DFT results

| Crystal | Space group | Theory | Result |
|---|---|---|---|
| BaCeCuSSe2 | No. 63 | r2SCAN+rVV10 | electron density of states mass 0.64 m_e; effective density of conduction states at 300 K 1.3e+19 per cm³; distance to the next conduction band of its spin 0.42 eV; hole density of states mass 29 m_e; effective density of valence states at 300 K 3.9e+21 per cm³; distance to the next valence band of its spin 0.00 eV |
| Sr2Al2Br | R-3m | r2SCAN+rVV10 | quadrupole coupling size (Al) 2.87 MHz; highest NQR line (Al) 0.861 MHz; field gradient Vzz (Br) -3.89 ×10²¹ V/m²; field gradient's asymmetry (Br) 0.00; quadrupole coupling size (Br) 29.1 MHz; highest NQR line (Br) 14.5 MHz |